| formula | symmetry | case | theory | result | experiment |
|---|---|---|---|---|---|
| (11-20) rhombohedral Al2CTe surface | R3m, no. 160 | d_slab = 7.3 Å | PBEsol | ionization potential 4.71 eV | - |
| rhombohedral MoSeTe | R3m, no. 160 | - | MACE-MPA-0+D3(BJ) (machine-learned potential) | modulus of rigidity (Hill average) 26.90 GPa; VRH Young's modulus 69.03 GPa; single-crystal elastic constant C11 133.2 GPa; single-crystal elastic constant C12 33.61 GPa; single-crystal elastic constant C13 27.88 GPa; single-crystal elastic constant C33 63.66 GPa | - |
| skippenite (Bi2Se2Te) | R-3m | sheet, 2 layers | r²SCAN+D3(BJ) | average nearest-neighbor distance 2.940 Å; thickness t measured between outermost atomic centres 17.23 Å; avg. interlayer spacing 9.970 Å | - |
| MgO | Fm-3m | - | GW (G0W0 from PBE) | calculated energy gap 7.30 eV | band gap = 7.8 eV (rock-salt, approximate) |